Simulation summary

We ran rev-vdW-DF2 on the reaction Ir(hfac)(CO)2* → Ir(hfac)(CO)* + CO* on Ir(211) (hfac: hexafluoroacetylacetonate) and found that its Ir-C separation at the saddle point for the dissociating bond is 2.30 Å, its transition-state imaginary-mode wavenumber with immobile slab atoms, sign dropped is 178 cm^-1, its net atomic Bader charges summed over the adsorbate in the transition state is -0.90 e and its ΔZPE‡ (forward) is -0.02 eV.